First-principles data

zinc blende SiGe [F4̄3m, #216], Ta incorporated on the Si sublattice (Ta_Si), an ordered alloy, charge 0, spin 1/2, about D2d symmetry, nucleus: Ge with 4 Si at 2.40 Å, 8.21 Å from the atom with the most spin, mean of 8 alike; DD-PBE0 on HSE06 geometries; Voronoi spin population of the atom: 0.001 electrons
O vacancy with added 2 H near the interface of amorphous Al2O3 on ZnO(11-20), 0.5 Å into the amorphous Al2O3 from interface 1; HSE06 (remark: one site in one model; a metastable level; this method missed its lab check); +1/0 CTL relative to the ZnO VBM: 1.09 eV
monoclinic ZrO₂, Ru incorporated on the Zr sublattice (Ru_Zr), charge -1, spin 1/2, about C1 symmetry, nucleus: O with 3 Zr at 2.09 to 2.15 Å, 2.72 Å from the atom with the most spin; HSE06; local p-channel spin population (PAW-sphere projection): 0.027 electrons
SiHI₂_ad → SiHI_ad + I_ad on the (010) facet of ScSi terminated by both Sc and Si (axis lengths c < a < b); RPBE//rev-vdW-DF2 (remark: the saddle has no imaginary mode on a rigid slab; a reactant or product has no intact minimum; further bonds break past the saddle); Ea from the adsorbed reactant: 0.02 eV